Ta₃Ru (space group Fm-3m, no. 225), lattice parameters set to Ta₃Nb values by LAK → N(E) within ~0.2 eV of EF 0.782 states/eV per atom, average Fermi velocity 4.057 10⁵ m/s
TaAl (space group P4/nmm) by r²SCAN → N(E) within ~0.2 eV of EF 0.568 states/eV per atom, average Fermi velocity 5.181 10⁵ m/s, directionally averaged bare plasma frequency 5.168 eV, ωp (basal plane) 5.400 eV, unscreened plasma frequency along c 4.671 eV, ρ × λ (directional average) 10.79 10⁻¹⁶ Ω m²
SnHf₃CGe₃ (space group P3m1, no. 156) by WC (remark: doubtful: it includes the strain energy of another functional's geometry) → ΔHf 0.54 eV atom⁻¹
Ta₂Co (space group I4/mcm, no. 140) by BEEF-vdW → N(E) within ~0.2 eV of EF 0.860 states/eV per atom
TaNb₆Pd (space group I4/mmm, no. 139) by r²SCAN → ab-plane electron-phonon resistivity at 300 K 21.98 μΩ·cm, e-ph resistivity at 300 K (I ∥ c) 42.59 μΩ·cm, e-ph coupling constant 0.536, mean free path le of conduction electrons at 300 K 4.521 nm
HfGeO₄ (space group P-42₁m, no. 113) by PET-OMAD-S (machine-learned potential) → minimum optical phonon frequency ω_min at the Γ point (imaginary modes negative) 88.80 1/cm, mean phonon thermal conductivity κph at a temperature of 300 K 8.317 W m⁻¹ K⁻¹, phonon thermal conductivity κph in the plane normal to c at 300 K 7.854 W m⁻¹ K⁻¹, phonon thermal conductivity along the c-axis at 300 K 9.244 W m⁻¹ K⁻¹, Tr(κL)/3 at 300 K with zero isotopic mass variance 8.393 W m⁻¹ K⁻¹
ZnCu5 (space group P4/mmm) by BLYP → N(E) within ~0.2 eV of EF 0.288 states/eV per atom
KHCl₂ (space group R-3m, no. 166) by PET-MAD-S 1.6 (machine-learned potential) → minimum optical phonon frequency ω_min at the Γ point (imaginary modes negative) 89.98 1/cm